Computed values

r2SCAN meta-GGA predicts that BaRu2O5 (R3m) (remark: the magnetic order is undecided) has a maximum local magnetic moment of 1.30 Bohr magnetons, a saturation magnetization of 0.00 T, an unsigned degree of spin polarisation at E_F of 0.00 % and a FM stabilisation energy against the most favourable competing order of -6 meV per magnetic atom. diffusion Monte Carlo on cohesion (with LDA's fixed nodes) predicts that Ca2Si (Fm-3m) has a DMC cohesive energy of 3.28 eV atom⁻¹. r²SCAN+rVV10 predicts that Bi3Cu (P-3) has a ΔE_f of 0.08 eV atom⁻¹. r²SCAN+U gives MoKO2 (R-3m) a ρ of 5.03 g/cm^3 and a ΔE vs. competing phases of 5 meV atom⁻¹. r2SCAN meta-GGA gives a RhCoS3(11-23) slab (R-3) (spin polarization neglected) a surface energy per unit area of 1.01 J/m2. r2SCAN meta-GGA gives ReZr2B3 (Cmcm) a ρ of 9.29 g/cm^3, a ΔE vs. competing phases of 102 meV atom⁻¹, an atomization energy per atom of 7.05 eV atom⁻¹ and a DOS at the Fermi level of 0.18 per eV per atom. r2SCAN meta-GGA predicts that MgLiCsH4 (I4/mmm) has a ρ of 2.84 g/cm^3, a ΔE vs. competing phases of 80 meV atom⁻¹ and an atomization energy per atom of 2.20 eV atom⁻¹. r²SCAN+rVV10 gives Hf2Au2O5 (P21/c) a ΔE_f of -2.50 eV atom⁻¹.